Task: estimate the transition-state theory on r2SCAN+rVV10 result for the reaction N-H* + MoO2Cl2 → N-MoO2Cl* + HCl at a full inhibitor layer of pivalic acid (bound by tBuCOOH + NH2* → C5H9O2* + NH3; 3.4 per nm²), less one molecule per cell, on amorphous Si3N4 with 4.3 NH2 and 4.3 NH per nm² (1.16 nm² cell, gas at 10 Pa) (remark: not checked against measurements; its edge-sharing tetrahedra may be unusually reactive; one patch of a glass that a learned potential made; the slab has a lower form; with estimated vibrations).
Answer: Arrhenius activation energy at 400 °C, relative to the adsorbed state 1.40 eV, base-10 logarithm of the Arrhenius A factor for reaction from the adsorbed precursor state in s⁻¹ at 400 °C 13.2, log k (base 10, k in s⁻¹) for the surface reaction from the adsorbed state at 400 °C 2.7, log10 of the back-reaction rate constant in s⁻¹ at 400 °C 11.3 and log10 of the reactive uptake coefficient at 400 °C -8.6

Task: estimate the transition-state theory on rev-vdW-DF2//r2SCAN+rVV10 result for the reaction O-H* + Ru(EtCp)2 → O-Ru(EtCp)* + EtCpH (Ru(EtCp)2 = bis(ethylcyclopentadienyl)ruthenium) at a full inhibitor layer of tris(dimethylamino)(methyl)silane (bound by SiMe(NMe2)3 + H* → SiC5H15N2* + C2H7N; 1.4 per nm²) on amorphous SiO2 with 4.1 OH/nm² (10 Pa gas pressure, 1.45 nm² cell) (remark: not checked against measurements; one patch of a glass that a learned potential made; the slab has a lower form; with estimated vibrations).
Answer: Arrhenius activation energy at 250 °C, relative to the adsorbed state 2.51 eV, log k (base 10, k in s⁻¹) for the surface reaction from the adsorbed state at 250 °C -13.1, log10 of the back-reaction rate constant in s⁻¹ at 250 °C 4.1, Ea for desorption of the gaseous product (Arrhenius, 250 °C) 1.37 eV, log10 k_des (k_des in s⁻¹) for the gaseous product at 250 °C 4.5 and log10 of the forward rate per site in s⁻¹ at 250 °C, ignoring the reverse reaction -20.5

Task: estimate the transition-state theory on r2SCAN+rVV10 result for the reaction Et2S → C4H9S* + H* (by C-H scission; Et2S = diethyl sulfide) on W (110), bare (10 Pa gas pressure, 1.13 nm² cell) (remark: this method missed its lab check on sticking probabilities).
Answer: Arrhenius activation energy at 250 °C, relative to the adsorbed state 0.47 eV, base-10 logarithm of the Arrhenius A factor for reaction from the adsorbed precursor state in s⁻¹ at 250 °C 12.2, log k (base 10, k in s⁻¹) for the surface reaction from the adsorbed state at 250 °C 7.6, log10 of the back-reaction rate constant in s⁻¹ at 250 °C 0.2 and log10 of the reactive uptake coefficient at 250 °C 0.0

Task: estimate the transition-state theory on r2SCAN+rVV10 result for the reaction [C2F3O2]* + HfCl4 → Cl* + [C2F3O2]HfCl3* at a full inhibitor layer of CF3COOH (bound by CF3COOH → C2O2F3* + ½ H2; 6.3 per nm²) on bare Ru(0001) (1.57 nm² cell, gas at 10 Pa) (remark: not checked against measurements; a higher saddle may lie on the way; from a constrained structure, not a true saddle; with estimated vibrations).
Answer: Arrhenius activation energy at 250 °C, relative to the adsorbed state 1.65 eV, base-10 logarithm of the Arrhenius A factor for reaction from the adsorbed precursor state in s⁻¹ at 250 °C 12.0, log k (base 10, k in s⁻¹) for the surface reaction from the adsorbed state at 250 °C -3.9, log10 of the back-reaction rate constant in s⁻¹ at 250 °C -7.8 and log10 of the reactive uptake coefficient at 250 °C -18.1

Task: estimate the transition-state theory on rev-vdW-DF2//r2SCAN+rVV10 result for the reaction SiMe2(nBu)(NMe2) → C8H20NSi* + H* (by C-H scission; SiMe2(nBu)(NMe2) = butyl(dimethylamino)dimethylsilane) on Mo (110), bare (10 Pa gas pressure, 1.12 nm² cell) (remark: this method missed its lab check on sticking probabilities; crowded by its periodic images).
Answer: Arrhenius activation energy at 250 °C, relative to the adsorbed state 0.30 eV, log k (base 10, k in s⁻¹) for the surface reaction from the adsorbed state at 250 °C 9.7, log10 of the back-reaction rate constant in s⁻¹ at 250 °C 0.8 and log10 of the reactive uptake coefficient at 250 °C 0.0

Task: estimate the transition-state theory on rev-vdW-DF2//r2SCAN+rVV10 result for the reaction Hf(OiPr)4 → C12H27HfO4* + H* (by C-H scission; Hf(OiPr)4 = tetraisopropoxohafnium) at a full inhibitor layer of butanethiol (bound by BuSH → C4H9S* + ½ H2; 6.1 per nm²) on Cu (111), bare (10 Pa gas pressure, 1.48 nm² cell) (remark: not checked against measurements; a surface atom is drawn up, over an unknown barrier; from a constrained structure, not a true saddle; with estimated vibrations).
Answer: Arrhenius activation energy at 250 °C, relative to the adsorbed state 3.54 eV, log k (base 10, k in s⁻¹) for the surface reaction from the adsorbed state at 250 °C -22.2 and log10 of the reactive uptake coefficient at 250 °C -37.0

Task: estimate the transition-state theory on rev-vdW-DF2//r2SCAN+rVV10 result for the reaction MoF6 → MoF5* + F* at a full inhibitor layer of pyridine (bound by pyridine → C5H4N* + ½ H2; 4.5 per nm²) on clean TiN (100) facet (10 Pa gas pressure, 1.78 nm² cell) (remark: not checked against measurements; each molecule is taken to wait as the bound ion; from a constrained structure, not a true saddle; its electronic state is in doubt; the adsorbed precursor is ionized, so this holds only at about one per cell; the top may be a constrained point on the way into the layer; with estimated vibrations).
Answer: Arrhenius activation energy at 400 °C, relative to the adsorbed state 1.19 eV, log k (base 10, k in s⁻¹) for the surface reaction from the adsorbed state at 400 °C 3.2 and log10 of the forward rate per site in s⁻¹ at 400 °C, ignoring the reverse reaction 3.2